ZnCuV (Cmme) by r2SCAN meta-GGA → energy above hull 67 meV/atom
HgK<sub>2</sub>SiS<sub>4</sub> (C2) by r²SCAN+rVV10 → field gradient Vzz (Hg) -57.2 ×10²¹ V/m², field gradient's asymmetry (Hg) 0.22, quadrupole coupling size (Hg) 536 MHz, highest NQR line (Hg) 270 MHz
AgCSO<sub>3</sub>F<sub>3</sub> (R-3) by r²SCAN+rVV10 and r²SCAN → electron Frohlich coupling 5.05, electron polaron binding 175 meV
SrAu4Al4 (I4/m), 197Au Mössbauer spectrum by r2SCAN meta-GGA → quadrupole splitting (Au) 3.78 mm/s, field gradient Vzz (Au) 34.9 ×10²¹ V/m², field gradient's asymmetry (Au) 0.35
NiWP<sub>2</sub> (P6<sub>3</sub>/mmc), valence-band holes by r²SCAN with spin–orbit coupling (remark: The undoped crystal's own electrons and holes change the coefficient by 10 μV/K or more up to 10²¹ per cm³ at 300 K, up to 10²¹ at 600 K and up to 10²¹ at 900 K, and the second set's often at heavier doping and lower temperature too. Those values, of which some even have their sign reversed, hang on the overlap, and on giving electrons and holes the same relaxation time. r2SCAN can close a real gap. HSE06 gives these bands no gap) → Seebeck coefficient at 600 K (doping 1e+20 per cm³) -5 μV/K, Seebeck coefficient at 600 K (doping 1e+21 per cm³) -5 μV/K
HgNO<sub>4</sub>H (P2<sub>1</sub>/c), Eu dopant on a Hg site by r²SCAN+rVV10 with HSE06 band edges → transition level below conduction band (0/-1) 0.48 eV
Ta2Fe (P-3m1) by r²SCAN with spin–orbit coupling → magnetic anisotropy constant 0.51 MJ/m³, magnetic anisotropy energy 0.15 meV per magnetic atom
InAu<sub>2</sub>FeO<sub>6</sub> (C2/c) by r2SCAN meta-GGA → mean field temperature 323 K, Curie Weiss temperature -309 K, magnon bandwidth 35 meV, fastest magnon speed 15 km/s
ThBaBr<sub>6</sub> (Pmma), electrons in the conduction band by HSE06 with spin–orbit coupling → highest power factor over relaxation time (300 K) 2.9 ×10¹⁰ W/(m K² s)
Bi<sub>6</sub>IrRh (P-1), 193Ir Mössbauer effect by r²SCAN+rVV10 → quadrupole splitting (Ir) -1.54 mm/s, field gradient Vzz (Ir) -9.56 ×10²¹ V/m², field gradient's asymmetry (Ir) 0.54
pectolite (NaCa<sub>2</sub>Si<sub>3</sub>O<sub>9</sub>H), antisite Ca on the Na sublattice, in the growth that favours it most by r²SCAN with HSE06 band edges → formation energy with Fermi level in mid gap 0.79 eV
AgKSe<sub>2</sub> (C2/c) by r²SCAN+rVV10 shifted to the HSE06 gap → direct absorption at 589 nm 13 per μm
PtPd<sub>6</sub>Hf (P4/mmm) by r2SCAN meta-GGA → field gradient Vzz (Hf) -7.58 ×10²¹ V/m², quadrupole coupling size (Hf) 617 MHz, highest NQR line (Hf) 132 MHz, field gradient Vzz (Pt) -2.80 ×10²¹ V/m², field gradient's asymmetry (Pt) 0.00
Sc<sub>2</sub>Ag<sub>2</sub>Sr<sub>3</sub>O<sub>5</sub>S<sub>2</sub> (I4/mmm) by r²SCAN with spin–orbit coupling → undoped Seebeck coefficient with scattering by density of states (900 K) -972 μV/K
orthorhombic BiInO<sub>3</sub>(100) covered by hexagonal Zr(0001) by r²SCAN+rVV10 with HSE06 band edges (remark: this method failed a lab check: a barrier's change between two metals on one substrate) → electron barrier 1.20 eV
IrPbLi<sub>2</sub>O<sub>6</sub> (R3) by r2SCAN meta-GGA → sizes of spin moments (with spin-orbit coupling, Ir) 0.92 μB
Ga<sub>4</sub>PtNi (P4/mmm) by r2SCAN meta-GGA → field gradient Vzz (Pt) -6.19 ×10²¹ V/m², field gradient's asymmetry (Pt) 0.00
Cr<sub>4</sub>SbSe<sub>8</sub> (R-3m) by r²SCAN with spin–orbit coupling → orbital moments (spins along c, Sb) -0.007 μB, orbital moments (spins along a, Sb) -0.015 μB
hexagonal CaAgAs(0001)/orthorhombic Sr<sub>2</sub>PdO<sub>3</sub>(001) heterojunction by r²SCAN+rVV10 with HSE06 band edges (remark: this method missed its lab check) → conduction offset (film less substrate) 0.08 eV
interface of In<sub>0.25</sub>Al<sub>0.75</sub>As<sub>0.625</sub>P<sub>0.375</sub> with InP, coherently strained to (001)-oriented InP by HSE06 with spin–orbit coupling → electron barrier from the first layer into the second -0.397 eV
a-SnO<sub>2</sub>, Ni dopant on a Sn site by HSE06 hybrid DFT (remark: this method failed its lab check; a learned potential made the glass) → standard deviation over sites of the transition level above valence band (-1/-2) 0.37 eV
Ru<sub>2</sub>MgO<sub>6</sub> (P321) by r2SCAN meta-GGA → rms displacement along one axis at 0 K (Mg) 0.047 Å, rms displacement along one axis at 0 K (Ru) 0.029 Å, rms displacement along one axis at 0 K (O) 0.051 Å
POF (P2<sub>1</sub>) by r²SCAN+rVV10 → rms displacement along one axis at 0 K (P) 0.058 Å, rms displacement along one axis at 0 K (O) 0.070 Å, rms displacement along one axis at 0 K (F) 0.080 Å
MnOF2 (P-1) by r²SCAN+U+rVV10 → calculated least direct gap 2.20 eV
FeV<sub>11</sub> (Immm) by r2SCAN meta-GGA → mean field temperature 369 K, Curie Weiss temperature -412 K
Ga<sub>2</sub>HgMg<sub>3</sub>Gd<sub>3</sub> (P-62m) by r2SCAN meta-GGA → field gradient Vzz (Hg) -2.95 ×10²¹ V/m², field gradient's asymmetry (Hg) 0.65, quadrupole coupling size (Hg) 27.6 MHz, highest NQR line (Hg) 14.7 MHz
Ir<sub>2</sub>NiTa (P4/mmm) by r²SCAN with spin–orbit coupling → orbital moments (spins along c, Ni) 0.019 μB, orbital moments (spins along c, Ir) 0.029 μB, orbital moments (spins along a, Ta) -0.007 μB, orbital moments (spins along a, Ni) 0.001 μB, orbital moments (spins along a, Ir) 0.038 μB
LiPbC2O6 (R-3) by r2SCAN meta-GGA → net moment 0.00 μB/atom
orthorhombic Bi<sub>2</sub>S<sub>3</sub>(100)/tetragonal LaOF(100) heterojunction by r²SCAN+rVV10 with HSE06 band edges (remark: this method missed its lab check) → conduction offset (film less substrate) -3.92 eV
La3Y2Ir2 (C2/m), 193Ir Mössbauer spectrum by r2SCAN meta-GGA → quadrupole splitting (Ir) 2.31 mm/s, field gradient Vzz (Ir) 14.4 ×10²¹ V/m², field gradient's asymmetry (Ir) 0.48
benitoite-type BaSi<sub>4</sub>O<sub>9</sub>, C dopant on an O site, site 6k at 0.4 0.26 0.25, in the growth that favours it most by r²SCAN with HSE06 band edges (remark: further charges may be stable) → formation energy with Fermi level at valence band top (charge +4) -2.89 eV, formation energy with Fermi level at valence band top (charge +3) -1.54 eV, formation energy with Fermi level at valence band top (charge +2) 0.28 eV
RhCoAs (Pnma) by r²SCAN with spin–orbit coupling → magnetic anisotropy constant 0.068 MJ/m³, magnetic anisotropy energy 0.017 meV per magnetic atom